First-principles data

1. tetragonal Ta₄FeP in P4/mcc, no. 124: vdW-DF-cx density of states within about 0.4 eV of the Fermi level 0.835 states/eV per atom
2. Fe₂CoPt₃, (010)-oriented film, ~11 Å thick ({110} of the parent tetragonal lattice), outermost Fe replaced by Ru: HSE06 hybrid DFT magnetic moment 1.6 μB per atom
3. tetragonal Ti₃Ir₂Pd in P4/mmm, no. 123: r2SCAN meta-GGA density of states within about 0.2 eV of the Fermi level 1.038 states/eV per atom
4. rhombohedral Ta₂GaC in R3m, no. 160: HSE06 hybrid DFT density of states within about 0.4 eV of the Fermi level 0.254 states/eV per atom
5. hexagonal NiPo in P6₃/mmc, no. 194: HSE12 density of states within about 0.4 eV of the Fermi level 0.381 states/eV per atom
6. beta-SO₃ in P2₁/c, no. 14, Pt-on-S substitution (Pt_S), 12.5% Pt-doped: r2SCAN+rVV10 net spin moment of the cell 2 μB, largest spin moment on one atom 0.559 μB
7. orthorhombic La₂Pd₃AgGe₄ in C222, no. 21: DFT (PBEsol) density of states within about 0.4 eV of the Fermi level 0.487 states/eV per atom
8. monoclinic ordered Ti₀.₅Hf₀.₅PtSe₄ in P2/m, no. 10: r2SCAN+rVV10 (remark: doubtful: the gap is so narrow that the bands may be crossed or inverted) calculated band gap 0.0 eV
9. triclinic ordered Hf₁.₅Zr₆.₅WP₉ in P1, no. 1, intermediate defect pair: PET-OMat-S (machine-learned potential) interaction energy of the pair (negative for attraction) -0.182 eV
10. monoclinic K₂Se₅ in C2/m, no. 12, neutral vacancy on the Se sublattice (V_Se) (5-fold site), calculated in a cell of 28 atoms: r2SCAN meta-GGA mean outward shift of the defect site's first shell of neighbours -0.138 Å, largest shift of a host atom 0.578 Å
11. MgHg2SSe2 in Cmc21, (010) surface, 3.6 Å film: DFT (PBEsol) calculated smallest direct gap 1.514 eV
12. monoclinic SrCuInS₃ in P2₁/m, no. 11: r2SCAN+D3(BJ)-ATM volume 21 Å³ per atom
13. orthorhombic Mo₂WNi₃P₃ in Amm2, no. 38: DFT-LDA (remark: doubtful: it includes the strain energy of another functional's geometry) formation energy -0.6 eV per atom
14. monoclinic Cu₂HfSSe₂(001) slab in C2/m, no. 12, 13.3 Å slab: DFT (PBEsol) calculated band gap 0.4 eV
15. VWSi4 in P4/mmm, Ga substituting for Si (next to 5 Si, 1 V and 4 W), 1 in 16: r2SCAN-L (remark: doubtful: it includes the strain energy of another functional's geometry) substitution energy 0.7 eV
16. monoclinic BeAs₂(001) slab in P2₁/c, no. 14, 11.0 Å slab: PBEsol+D3(BJ) calculated band gap 0.3 eV
17. RuNi3Si4 in R3, neutral Ni-on-Si antisite (next to 5 Ni, 2 Ru and 6 Si), 32-atom cell: HSE12s density of states within about 0.4 eV of the Fermi level 0.222 states/eV per atom
18. trigonal LaCoZn in P31m, no. 157, neutral interstitial Ar (Arᵢ), calculated in a cell of 27 atoms: HSE06 hybrid DFT density of states within about 0.4 eV of the Fermi level 0.485 states/eV per atom
19. monoclinic GaB₂As₂Sb in Cm, no. 8, neutral vacancy on the As sublattice (V_As), calculated in a cell of 30 atoms: r2SCAN meta-GGA (remark: doubtful: a label or description may not fit the structure that was computed) mean outward shift of the defect site's first shell of neighbours 0.016 Å
20. monoclinic CoPS(110) slab in P2₁/c, no. 14, 11.3 Å slab: HSE06 hybrid DFT calculated smallest direct gap 0.625 eV
21. AlB2-type YB₂: SG4 density of states within about 0.2 eV of the Fermi level 0.333 states/eV per atom, mean Fermi velocity 6.050 10⁵ m/s
22. tetragonal ZrAuGe₂(100) slab in P4/nmm, no. 129, 13.6 Å slab: HSE06 hybrid DFT work function 4.5 eV
23. monoclinic CaSn₂Se₃ in C2/m, no. 12: r2SCAN meta-GGA formation energy -1.0 eV per atom
24. cubic CaPtP in P2₁3, no. 198, neutral vacancy on the P sublattice (V_P), relative to the pure elements, supercell of 24 atoms: DFT (PBEsol) formation energy 2.7 eV
25. Fe2PtNi in R-3m, (10-10) surface, 6.0 Å film: HSE06 hybrid DFT work function 4.5 eV
26. orthorhombic ordered GaP₀.₆Sb₀.₄(100) slab in Imm2, no. 44, 8.1 Å slab: r2SCAN meta-GGA calculated band gap 1.2 eV
27. L12 TiAl3 in Pm-3m, W substituting for Ti, 25% W: r2SCAN+SOC density of states within about 0.4 eV of the Fermi level 0.584 states/eV per atom
28. monoclinic Ba₃Zn₂Sn₂ in C2/m, no. 12, Cs-on-Ba substitution (Cs_Ba) (8-fold site), 1/12 substitution: HSE06 hybrid DFT (remark: doubtful: it includes the strain energy of another functional's geometry) substitution energy 1.5 eV
29. monoclinic Mn₂GeBr₆ in C2/m, no. 12, isolated sheet, 1-layer-thick film: rVV10 ionization energy 6.2 eV
30. tetragonal ScCo₄Sb₂(100) slab in P4₂/mnm, no. 136, 10.9 Å slab: HSE06 hybrid DFT (remark: doubtful: it includes the strain energy of another functional's geometry) surface energy 0.9 J/m²
31. Cd3ZnS2Se2 in Amm2, (010) surface, 15.8 Å film: TASK electron affinity 3.1 eV
32. hexagonal RbAmCO₅ in P6₃/mmc, no. 194: PBEsol+U (remark: doubtful) density of states within about 0.4 eV of the Fermi level 0.036 states/eV per atom, spin polarisation near the Fermi level 100 %